| formula | space group | method | result |
|---|---|---|---|
| lithium strontium silver arsenide (LiSr2AgAs2) | P-6m2, no. 187 | r2SCAN+rVV10 | electron effective mass for density of states calculations 0.098 m_e; electron effective mass in the lightest direction 0.07 m_e; heaviest principal electron mass 0.286 m_e; CB to CB+1 separation ΔE at the CBM k-point 0.81 eV; hole density-of-states effective mass 0.486 m_e; hole effective mass in the lightest direction 0.178 m_e |
| NaSbP2Se6 | P2_1, no. 4 | DFT-HSE06 | calculated minimum direct band gap 2.57 eV |
| intermetallic LaPd3Be | Pm-3m, no. 221 | DFT-PBEsol | mass per unit volume 9.12 g/cm^3; density of states at the Fermi energy 0.86 per eV per atom |
| AuBr2Cl | Pnnm, no. 58 | r2SCAN+rVV10 | net magnetization 0.00 μB/atom |